{"formula": "amorphous ternary oxide containing gallium and zinc in a mole ratio of 1 to 1", "case": "O atom (neighbours Ga at 1.83 Å (which has 4 O), Zn at 1.92 Å (4 O), Zn at 2.00 Å (3 O); 3.23 Å from the defect) at an O vacancy (charge 0; the missing O was bonded to 4 Zn; nearest metals Zn at 1.8 Å, Zn at 1.8 Å, Zn at 1.9 Å, Zn at 3.0 Å and Ga at 3.3 Å), broadening width 1 eV, energies corrected to reproduce the experimental peak in ZnO", "xc": "r²SCAN with a full core hole", "remark": "not checked against measurements; a learned potential made the glass", "O K-edge XAS peak cross-section (1st of 4 peaks) [Mb]": 0.85, "maximum cross-section σ_max of O K-edge absorption peak 2 of 4 [Mb]": 0.93, "O K-edge NEXAFS cross section at the 3rd of 4 maxima [Mb]": 0.65, "oxygen K-edge X-ray absorption cross section at peak 4 of 4 [Mb]": 0.51}
{"formula": "amorphous In-Ga oxide (In:Ga = 1:5)", "case": "O atom (neighbours Ga at 1.85 Å (which has 4 O), Ga at 1.87 Å (4 O), In at 2.19 Å (6 O)), defect-free, quenched sample 5, 1 eV broadening, energy scale calibrated to ZnO's measured peak", "xc": "LAK with a full core hole on r²SCAN geometries", "remark": "not checked against measurements; a learned potential made the glass", "O K-edge XAS peak cross-section (1st of 3 peaks) [Mb]": 1.20, "maximum cross-section σ_max of O K-edge absorption peak 2 of 3 [Mb]": 0.95, "O K-edge NEXAFS cross section at the 3rd of 3 maxima [Mb]": 0.31}
{"formula": "amorphous In-Zn oxide (In:Zn = 5:1)", "case": "O atom (neighbours In at 2.11 Å (which has 5 O), In at 2.12 Å (5 O), In at 2.23 Å (6 O), In at 2.27 Å (6 O); 3.8 Å from the defect) at an O vacancy (charge +2; the missing O was bonded to 3 In; nearest metals In at 1.9 Å, In at 2.1 Å, In at 3.0 Å, In at 3.6 Å and In at 3.7 Å), 1 eV broadening, energy scale calibrated to ZnO's measured peak", "xc": "r²SCAN with half a core hole", "remark": "not checked against measurements; a learned potential made the glass; includes a lasting rearrangement of the glass", "O K-edge XAS peak cross-section (1st of 3 peaks) [Mb]": 1.14, "maximum cross-section σ_max of O K-edge absorption peak 2 of 3 [Mb]": 0.86, "O K-edge NEXAFS cross section at the 3rd of 3 maxima [Mb]": 0.53}
{"formula": "a-In–Ga–Zn–O with cation ratio In:Ga:Zn = 1:1:2", "case": "O atom (neighbours Ga at 1.79 Å (which has 4 O), Ga at 1.80 Å (4 O)), sample 7, generated by quenching, no defect introduced, smeared by 1 eV, energy axis anchored to the peak position measured for ZnO", "xc": "LAK with a full core hole on r²SCAN geometries", "remark": "not checked against measurements; a learned potential made the glass", "O K-edge XAS peak cross-section (1st of 2 peaks) [Mb]": 1.01, "maximum cross-section σ_max of O K-edge absorption peak 2 of 2 [Mb]": 0.33}
{"formula": "amorphous ternary oxide containing indium and gallium in a mole ratio of 2 to 1", "case": "O atom (neighbours Ga at 1.87 Å (which has 4 O), Ga at 1.88 Å (4 O), In at 2.15 Å (5 O); 1.97 Å from the defect) at an O vacancy (charge 0; the missing O was bonded to 3 In and 1 Ga; nearest metals In at 1.7 Å, In at 2.0 Å, Ga at 2.2 Å, In at 2.7 Å and Ga at 3.3 Å), broadening width 1 eV, energies corrected to reproduce the experimental peak in ZnO", "xc": "LAK with a full core hole on r²SCAN geometries", "remark": "not checked against measurements; a learned potential made the glass; includes a lasting rearrangement of the glass", "O K-edge XAS peak cross-section (1st of 2 peaks) [Mb]": 1.44, "maximum cross-section σ_max of O K-edge absorption peak 2 of 2 [Mb]": 0.57}
{"formula": "amorphous In-Ga-Zn oxide (In:Ga:Zn = 1:2:1)", "case": "O atom (neighbours Ga at 1.84 Å (which has 5 O), Ga at 1.86 Å (5 O), Zn at 2.08 Å (5 O), Zn at 2.09 Å (4 O)), defect-free, quenched sample 5, 1 eV broadening, energy scale calibrated to ZnO's measured peak", "xc": "r²SCAN with half a core hole", "remark": "not checked against measurements; a learned potential made the glass", "O K-edge XAS peak cross-section (1st of 2 peaks) [Mb]": 0.83, "maximum cross-section σ_max of O K-edge absorption peak 2 of 2 [Mb]": 1.15}
{"formula": "a-In–Ga–Zn–O with cation ratio In:Ga:Zn = 3:1:1", "case": "O atom (neighbours Zn at 1.89 Å (which has 4 O), In at 2.03 Å (5 O), In at 2.12 Å (5 O)), sample 5, generated by quenching, no defect introduced, smeared by 1 eV, energy axis anchored to the peak position measured for ZnO", "xc": "r²SCAN with half a core hole", "remark": "not checked against measurements; a learned potential made the glass", "O K-edge XAS peak cross-section (1st of 4 peaks) [Mb]": 0.60, "maximum cross-section σ_max of O K-edge absorption peak 2 of 4 [Mb]": 0.93, "O K-edge NEXAFS cross section at the 3rd of 4 maxima [Mb]": 1.06, "oxygen K-edge X-ray absorption cross section at peak 4 of 4 [Mb]": 0.76}
{"formula": "low-density amorphous InGaZnO4 (4.75 g/cm³)", "case": "O atom (neighbours Zn at 1.89 Å (which has 4 O), Zn at 1.92 Å (4 O), In at 2.03 Å (6 O)), sample 7, generated by quenching, no defect introduced, smeared by 1 eV, energy axis anchored to the peak position measured for ZnO", "xc": "LAK with a full core hole on r²SCAN geometries", "remark": "not checked against measurements; a learned potential made the glass", "O K-edge XAS peak cross-section (1st of 2 peaks) [Mb]": 0.86, "maximum cross-section σ_max of O K-edge absorption peak 2 of 2 [Mb]": 0.38}
{"formula": "amorphous ternary oxide containing gallium and zinc in a mole ratio of 1 to 2", "case": "O atom (neighbours Zn at 1.89 Å (which has 3 O), Zn at 1.98 Å (4 O), Zn at 2.08 Å (4 O), Zn at 2.12 Å (4 O)), sample 4, generated by quenching, no defect introduced, smeared by 1 eV, energy axis anchored to the peak position measured for ZnO", "xc": "LAK with a full core hole on r²SCAN geometries", "remark": "not checked against measurements; a learned potential made the glass", "O K-edge XAS peak cross-section (1st of 3 peaks) [Mb]": 0.96, "maximum cross-section σ_max of O K-edge absorption peak 2 of 3 [Mb]": 0.53, "O K-edge NEXAFS cross section at the 3rd of 3 maxima [Mb]": 0.47}
{"formula": "amorphous In-Ga-Zn oxide (In:Ga:Zn = 1:4:1)", "case": "O atom (neighbours Ga at 1.82 Å (which has 4 O), Ga at 1.85 Å (4 O), Ga at 1.97 Å (6 O)), defect-free, quenched sample 8, 1 eV broadening, energy scale calibrated to ZnO's measured peak", "xc": "r²SCAN with a full core hole", "remark": "not checked against measurements; a learned potential made the glass", "O K-edge XAS peak cross-section (1st of 3 peaks) [Mb]": 1.26, "maximum cross-section σ_max of O K-edge absorption peak 2 of 3 [Mb]": 0.97, "O K-edge NEXAFS cross section at the 3rd of 3 maxima [Mb]": 0.83}
{"formula": "a-In–Ga–Zn–O with cation ratio In:Ga:Zn = 2:1:3", "case": "mean spectrum of 8 random O atoms, sample 7, generated by quenching, no defect introduced, smeared by 1 eV, energy axis anchored to the peak position measured for ZnO", "xc": "r²SCAN with half a core hole", "remark": "not checked against measurements; a learned potential made the glass", "peak photoabsorption cross section in the single-peaked O K-edge spectrum [Mb]": 0.99}
{"formula": "amorphous In-Ga-Zn oxide (In:Ga:Zn = 1:3:2)", "case": "O atom (neighbours Ga at 1.83 Å (which has 4 O), Ga at 1.83 Å (4 O), Zn at 1.92 Å (4 O)), defect-free, quenched sample 8, 1 eV broadening, energy scale calibrated to ZnO's measured peak", "xc": "LAK with a full core hole on r²SCAN geometries", "remark": "not checked against measurements; a learned potential made the glass", "O K-edge XAS peak cross-section (1st of 2 peaks) [Mb]": 1.39, "maximum cross-section σ_max of O K-edge absorption peak 2 of 2 [Mb]": 0.38}